First-principles data

[RPBE ΔSCF on r2SCAN+rVV10 geometries] (2×2)-O/Ru(0001) (0.25 ML, hcp hollow), surface Ru atom (bonded to 9 Ru, and to O of the adsorbate; 1.2 Å below the adsorbate-free surface's top heavy atom) beside the adsorbed product of the step MeOH → OMe* + H* (MeOH dissociates at a bond to H), 0.99 nm⁻² coverage (remark: the product may have lower forms): Ru 3d5/2 binding energy (referenced to the Fermi level, calibrated to one measured line) = 279.70 eV, binding energy offset of the ruthenium 3d5/2 photoemission peak from the substrate's own peak = -0.29 eV